Simulation summary

| Formula | Symmetry | Method | Calculated E_g^dir [eV] |
|---|---|---|---|
| Ag3CuMg4Sb4 | I-4m2, no. 119 | hybrid DFT (HSE06) | 0.58 |
| HgF2 | P42/mnm, no. 136 | hybrid DFT (HSE06) | 2.99 |